DFT results

Within r²SCAN, Y6Au2Se3S (C2/m) is found to have an electric field gradient (EFG) Vzz at sulfur nuclei of 0.49 ×10²¹ V/m², a (Vxx − Vyy)/Vzz at the S site of 0.06, an unsigned quadrupole coupling constant (QCC) of S of 0.819 MHz and a highest zero-field quadrupole resonance frequency of the S nuclei of 0.410 MHz.
Within r²SCAN, double perovskite CaO6Sr2U is found to have an electric field gradient (EFG) Vzz at strontium nuclei of -5.26 ×10²¹ V/m², a (Vxx − Vyy)/Vzz at the Sr site of 0.43, an unsigned quadrupole coupling constant (QCC) of Sr of 38.8 MHz, a highest zero-field quadrupole resonance frequency of the Sr nuclei of 6.37 MHz, an electric field gradient (EFG) Vzz at calcium nuclei of 0.75 ×10²¹ V/m² and a (Vxx − Vyy)/Vzz at the Ca site of 0.87.